First-principles data

| crystal | symmetry | system | functional | remark | result |
|---|---|---|---|---|---|
| SiO2 on (001) silicon | - | Si atom (bonded to 4 O at 1.61 to 1.63 Å; 3.0 Å from the defect's centre; 5.3 Å into the amorphous SiO2 from the interface) at a Si dangling bond (backed by three O) (charge 0; spin moment 1 μB; 3.1 Å into the amorphous SiO2 from the interface) in a stack | PBEsol ΔSCF on HSE06 geometries | atoms' shifts narrowly missed their lab check; one small model of the interface; the frozen core made Si's shifts 12% too large in test molecules; includes this model's interface dipole | initial-state part of the Si 2p shift (relative to the mean line inside the Si without the defect) 1.53 eV; final-state (screening) part of the Si 2p shift (relative to the mean line inside the Si without the defect) 2.29 eV |
| diamond cubic Si | Fd-3m | S on Si's site next to S on Si's site, charge 0, atom: Si with 1 S at 2.30 Å and 3 Si at 2.33 to 2.35 Å, 2.3 Å from the defect | r²SCAN ΔSCF | such values missed their lab check; one k-point can split like atoms by about 0.3 eV; the frozen core may make Si's shifts 10 to 20% too large | initial-state part of the Si 2p shift (relative to the perfect crystal) 0.70 eV |
| heterostructure of SiO2 on 4H-SiC with (11-20) substrate orientation | - | Si atom (bonded to 3 O at 1.62 to 1.64 Å and 1 C at 1.80 Å; bonded to the added C; 2.7 Å into the amorphous SiO2 from the interface) at interstitial C (charge -1; spin moment 1 μB; 4.5 Å into the amorphous SiO2 from the interface) in a stack | PBEsol ΔSCF on HSE06 geometries | atoms' shifts narrowly missed their lab check; one small model of the interface; the frozen core made Si's shifts 12% too large in test molecules | initial-state part of the Si 2p shift (relative to the same atom without the defect) -1.33 eV; final-state (screening) part of the Si 2p shift (relative to the same atom without the defect) -0.33 eV |